DFT results

Within RPBE, trithorium tetranitride [R-3m, no. 166] is found to have an E_form of -1.4 eV per atom. Experiment gives Th3N4 (R-3m) a formation enthalpy of -1290 kJ/mol, or -1.9105 eV/atom (298 K).

Within HSEsol, monticellite (calcium magnesium orthosilicate) [Pnma, no. 62] is found to have a theoretical VBM–CBM gap of 6.5 eV.